Computed values

K3TlO2 (P-4m2) was studied in HSE06, where its computed smallest direct gap equals 2.49 eV. Within HSE06, SrSm2BeO5 (C2221) (remark: 4f levels left out) is found to have a computed smallest direct gap of 5.30 eV. Within HSE06, Sr2CrNbO6 (I4/m) is found to have a computed smallest direct gap of 3.63 eV. Within r²SCAN+U, Mn5H2F8 (Pbcn) is found to have a computed smallest direct gap of 3.57 eV. Within HSE06, Ca2SiB2O7 (P-421m) is found to have a computed smallest direct gap of 7.82 eV, a ρ of 3.31 g/cm^3 and an energy above the lowest-energy combination of other phases of 10 meV/atom. Measurements on LuInO3 (P63cm) find a density of 8.3 g/cm³. Within HSE06, LuInO3 (R-3) is found to have a computed smallest direct gap of 4.60 eV, a ρ of 8.49 g/cm^3 and an energy above the lowest-energy combination of other phases of 38 meV/atom. CsRbLu2O4 (P-6m2) was studied in HSE06, where its computed smallest direct gap equals 4.69 eV. MgAgAs-type LuAuSn was studied in HSE06, where its computed smallest direct gap equals 1.35 eV. Within HSE06, NaBaBO3 (C2/m) is found to have a computed smallest direct gap of 5.48 eV and a ρ of 4.47 g/cm^3. double perovskite Ba2MgUO6 was studied in HSE06, where its computed smallest direct gap equals 3.95 eV. Within HSE06, CsClO4 (Cmcm) is found to have a computed smallest direct gap of 7.73 eV. Within HSE06, ordered KTa0.75Nb0.25O3 (Im-3m) is found to have a computed smallest direct gap of 3.39 eV.